r²SCAN+rVV10 predicts that amorphous Te0.74Ge0.21Sb0.05 (remark: a learned potential made the glass) has a density of 5.504 g/cm³, a Young's modulus of 19.667 GPa, a mean coordination of 2.603, a mean bond length of 2.736 Å and a formation energy of 0.057 eV/atom.
r²SCAN+rVV10 predicts that amorphous tin indium gallium oxide (In/(Sn+In+Ga) = 0.39, Ga/(Sn+In+Ga) = 0.17) (remark: a learned potential made the glass) has a density of 6.444 g/cm³, a Young's modulus of 119.187 GPa, a mean coordination of the cations of 5.546, a mean bond length of 2.078 Å and a formation energy of -1.809 eV/atom.
r²SCAN gives amorphous Co0.86Nb0.14 (remark: a learned potential made the glass) a density of 8.915 g/cm³, a mean coordination of 12.547, a mean bond length of 2.571 Å and a formation energy of 0.085 eV/atom.
r²SCAN+rVV10 predicts that amorphous Sb29Ge21In10Se40 (remark: a learned potential made the glass) has a density of 5.443 g/cm³, a Young's modulus of 31.082 GPa, a mean coordination of 3.163, a mean bond length of 2.666 Å and a formation energy of -0.149 eV/atom.
r²SCAN gives amorphous Ni0.75P0.15Mo0.1 (remark: a learned potential made the glass) a density of 8.59 g/cm³.
r²SCAN+rVV10 gives amorphous Nb19Ti12Ta6Te63 oxide (remark: a learned potential made the glass) a density of 5.31 g/cm³.
r²SCAN gives amorphous Fe72P22Hf6 (remark: a learned potential made the glass) a density of 7.694 g/cm³, a mean coordination of 12.08, a mean bond length of 2.596 Å and a formation energy of -0.193 eV/atom.
r²SCAN+rVV10 gives amorphous hafnium silicon oxynitride (Hf0.77Si0.23O1.333N0.444) (remark: a learned potential made the glass) a density of 8.198 g/cm³, a Young's modulus of 147.316 GPa, a mean coordination of the cations of 5.653, a mean bond length of 2.048 Å and a formation energy of -2.990 eV/atom.
r²SCAN+rVV10 predicts that amorphous Si0.58Ca0.33Zr0.09O1.67 (remark: a learned potential made the glass) has a density of 2.97 g/cm³.
r²SCAN+rVV10 predicts that amorphous Se0.6Te0.34Ge0.06 (remark: a learned potential made the glass) has a density of 4.82 g/cm³.
r²SCAN+rVV10 predicts that amorphous In50Ga26Zn15Sn9 oxide (remark: a learned potential made the glass) has a density of 6.370 g/cm³, a Young's modulus of 111.214 GPa, a mean coordination of the cations of 5.231, a mean bond length of 2.067 Å and a formation energy of -1.818 eV/atom.
r²SCAN gives amorphous Fe53B33Co14 (remark: a learned potential made the glass) a density of 7.26 g/cm³.
r²SCAN+rVV10 gives amorphous Ta0.59Lu0.22Si0.19O2.19 (remark: a learned potential made the glass) a density of 7.02 g/cm³.
r²SCAN+rVV10 predicts that amorphous Si0.57Ca0.43O1.57 (remark: a learned potential made the glass) has a density of 2.69 g/cm³.
r²SCAN+rVV10 predicts that amorphous indium tungsten oxide (In0.88W0.12O1.68) (remark: a learned potential made the glass) has a density of 6.987 g/cm³, a Young's modulus of 97.764 GPa, a mean coordination of the cations of 5.699, a mean bond length of 2.127 Å and a formation energy of -1.874 eV/atom.
r²SCAN+rVV10 predicts that amorphous aluminum zirconium oxynitride (Al0.8Zr0.2O1.244N0.237) (remark: a learned potential made the glass) has a density of 3.689 g/cm³, a Young's modulus of 153.961 GPa, a mean coordination of the cations of 4.774, a mean bond length of 1.902 Å and a formation energy of -2.965 eV/atom.
r²SCAN+rVV10 gives amorphous Si75Y25 oxide (remark: a learned potential made the glass) a density of 3.033 g/cm³, a Young's modulus of 73.166 GPa, a mean coordination of the cations of 4.591, a mean bond length of 1.859 Å and a formation energy of -3.174 eV/atom.
r²SCAN+rVV10 predicts that amorphous silicon aluminum boron oxynitride (Si0.61Al0.27B0.12O1.451N0.236) (remark: a learned potential made the glass) has a density of 2.409 g/cm³, a Young's modulus of 87.088 GPa, a mean coordination of the cations of 3.888, a mean bond length of 1.658 Å and a formation energy of -2.639 eV/atom.
a learned potential predicts that amorphous Ge0.38S0.294Te0.166Si0.16 has a density of 3.625 g/cm³, a number density of 34.840 atoms/nm³ and a mean coordination of 3.092.
a learned potential predicts that amorphous Al0.51Sr0.29Si0.2O1.46 has a density of 3.275 g/cm³, a number density of 71.152 atoms/nm³ and a mean coordination of the cations of 4.963.
r²SCAN+rVV10 predicts that amorphous silicon lanthanum oxynitride (Si0.81La0.19O1.482N0.282) (remark: a learned potential made the glass) has a density of 3.30 g/cm³.
r²SCAN+rVV10 predicts that amorphous Te0.72Ge0.28 (remark: a learned potential made the glass) has a density of 5.438 g/cm³, a Young's modulus of 20.839 GPa, a mean coordination of 2.650, a mean bond length of 2.692 Å and a formation energy of 0.066 eV/atom.
r²SCAN+rVV10 gives amorphous Ti0.82Ba0.18Ox (remark: a learned potential made the glass) a density of 4.25 g/cm³.
a learned potential predicts that amorphous Sb23As12Se65 has a density of 4.886 g/cm³ and a number density of 33.312 atoms/nm³.
r²SCAN+rVV10 gives amorphous Ti0.6Sc0.26Si0.14O1.87 (remark: a learned potential made the glass) a density of 3.613 g/cm³, a Young's modulus of 114.257 GPa, a mean coordination of the cations of 5.486, a mean bond length of 1.954 Å and a formation energy of -3.367 eV/atom.
a learned potential gives amorphous Si0.76Sc0.19Ti0.05Ox a density of 2.403 g/cm³, a number density of 67.000 atoms/nm³ and a mean coordination of the cations of 4.260.
r²SCAN+rVV10 gives amorphous Te0.8Se0.12Ge0.08 (remark: a learned potential made the glass) a density of 5.482 g/cm³, a Young's modulus of 19.369 GPa, a mean coordination of 2.323, a mean bond length of 2.729 Å and a formation energy of 0.069 eV/atom.
r²SCAN+rVV10 predicts that amorphous zinc tin indium oxide (Sn/(Zn+Sn+In) = 0.24, In/(Zn+Sn+In) = 0.17) (remark: a learned potential made the glass) has a density of 6.214 g/cm³, a Young's modulus of 113.147 GPa, a mean coordination of the cations of 4.922, a mean bond length of 2.048 Å and a formation energy of -1.656 eV/atom.
r²SCAN gives amorphous Fe59P23W11Nb7 (remark: a learned potential made the glass) a density of 8.721 g/cm³, a mean coordination of 11.88, a mean bond length of 2.609 Å and a formation energy of -0.110 eV/atom.
r²SCAN+rVV10 predicts that amorphous zirconium aluminum oxynitride (Zr0.67Al0.33O0.752N0.722) (remark: a learned potential made the glass) has a density of 4.91 g/cm³.
r²SCAN+rVV10 gives amorphous Ta0.69Ga0.26Bi0.05O2.19 (remark: a learned potential made the glass) a density of 7.155 g/cm³, a Young's modulus of 89.698 GPa, a mean coordination of the cations of 5.380, a mean bond length of 1.973 Å and a formation energy of -2.739 eV/atom.
r²SCAN predicts that amorphous Fe0.68B0.17Ti0.15 (remark: a learned potential made the glass) has a density of 6.86 g/cm³.